ZrH3 (space group Pm-3n) | r²SCAN | ρ_calc: 5.48 g cm⁻³ | formation energy with respect to competing phases: 72 meV per atom | atomization energy per atom: 3.58 eV atom⁻¹ | electronic DOS g(E_F): 0.21 per eV per atom
BeB12N2 (space group R-3m) | r2SCAN+rVV10 | ρ_calc: 2.58 g cm⁻³ | formation energy with respect to competing phases: -75 meV per atom | atomization energy per atom: 6.41 eV atom⁻¹
Ti6SnC3 (space group P63/mmc) | r²SCAN | ρ_calc: 5.29 g cm⁻³ | atomization energy per atom: 6.15 eV atom⁻¹ | electronic DOS g(E_F): 0.564 per eV per atom
ordered In0.25Al0.75N (space group Pmn21) | r2SCAN+rVV10 | ρ_calc: 4.56 g cm⁻³ | atomization energy per atom: 5.41 eV atom⁻¹
Ti6Sn2O (space group P-3m1) | r²SCAN | ρ_calc: 6.20 g cm⁻³ | formation energy with respect to competing phases: -26 meV per atom | atomization energy per atom: 5.11 eV atom⁻¹ | electronic DOS g(E_F): 0.75 per eV per atom
CdGeN2 (space group Pna21) | r²SCAN | ρ_calc: 6.74 g cm⁻³ | atomization energy per atom: 3.74 eV atom⁻¹
Ta6CN2 (space group Pbcn) | r2SCAN+rVV10 | ρ_calc: 15.58 g cm⁻³ | formation energy with respect to competing phases: 10 meV per atom | atomization energy per atom: 8.45 eV atom⁻¹ | electronic DOS g(E_F): 0.33 per eV per atom
BiInHf2O8 (space group P2) | r²SCAN | ρ_calc: 8.84 g cm⁻³